Computed values

## VSn (space group I4/mmm, #139), (101) face, 12.4 Å thick film
DFT-r2SCAN results
electronic density of states near the Fermi level (within about 0.2 eV): 0.724 states/eV per atom

## TaMo (space group I4/mmm, #139), (110) face, 14.4 Å thick film
DFT-HSE06 results
electronic density of states near the Fermi level (within about 0.2 eV): 0.673 states/eV per atom